Calculated properties

Q: What does DFT (LDA) give for the (11-20) surface of SnSiC2 in R3m (8.3 Å film)?
A: The valence band maximum below the vacuum level is 5.07 eV.

Q: What does DFT-r2SCAN give for the (100) surface of low cristobalite (SiO2) (film thickness 7.6 Å)?
A: The valence band maximum below the vacuum level is 8.44 eV.
When SiO2 (amorphous) is measured, the ionisation energy is 9.4 eV.

Task: estimate the DFT-PBEsol result for the (0001) surface of Sc2O3 in P-3m1 (22.2 Å film).
Answer: valence band maximum below the vacuum level 6.87 eV

Task: estimate the PW91 result for the (010) surface of InGaPAs in #8 (film thickness 8.3 Å).
Answer: valence band maximum below the vacuum level 5.05 eV

Q: What does DFT (LDA) give for S substituting for Cl in a sheet of CdCl2 (1 in 24)?
A: The valence band maximum below the vacuum level is 7.46 eV.

Q: What does RPBE+D3 give for an ultrathin sheet of Bi2Sb2S3Te2Se in #8 (layer count 1) (remark: doubtful)?
A: The valence band maximum below the vacuum level is 4.83 eV.

Q: What does B3LYP give for the (11-20) surface of InGaAsSb in #156 (film thickness 6.4 Å)?
A: The valence band maximum below the vacuum level is 5.48 eV.

Q: What does DFT (LDA) give for the (100) surface of ZrO2 in #137 (film thickness 5.4 Å)?
A: The valence band maximum below the vacuum level is 5.07 eV.